Calculated properties

Si2Cl6(ads) on NiSi2(111) with Si termination and a precoverage of 15.6 Si/nm², periodic surface cell of 1.15 square nanometres / rev-vdW-DF2 / intramolecular Cl–Si bond length of the adsorbed species: 2.05 Å / Si–Si bond distance in the adsorbate: 2.37 Å